DFT results

Pb4CaSe2S3 (C2/m, No. 12); HISS (remark: doubtful: it includes the strain energy of another functional's geometry); energy of mixing ΔE_mix (reference states: CaPb4S5 and CaPb4Se5, both in space group I4/m): 7.335 meV per atom